Computed values

Compound & Space group & Functional & Result \\
\hline
Nb₆CrRu & I4/mmm, no. 139 & DFT-r2SCAN & intensity reflection coefficient at 450 nm 58 %; intensity reflection coefficient at 550 nm 60 %; intensity reflection coefficient at 633 nm 63 %; intensity reflection coefficient at 650 nm 63 % \\
Sr₅Al₂Bi₆ & Pbam, no. 55 & r2SCAN+rVV10 & E_hull 0.0 meV/atom; atomisation energy per atom 3.32 eV atom⁻¹; volumetric mass density 6.48 g/cm3; energy of formation including the spin-orbit interaction -0.808 eV atom⁻¹ \\